Calculated properties

[r2SCAN+rVV10] amorphous SiO₂ with 4.1 OH/nm², band of the antisymmetric C-H stretch of CH3 bonded to O (2 modes per cell) at the reacting site after the step O-H* + SiMe3(OMe) → O-SiMe2(OMe)* + CH4, slab model with a cell area of 1.5 nm² (remark: such values missed their lab check in r2SCAN+rVV10; one small patch, and a learned potential made the glass; the product may have lower forms): ν̃_harm of the band's lowest-wavenumber component = 3092 cm^-1, harmonic frequency ω of the band's highest-frequency mode = 3116 cm^-1, harmonic wavenumber for polarization perpendicular to the surface = 3093 cm^-1, harmonic frequency for in-plane polarization = 3108 cm^-1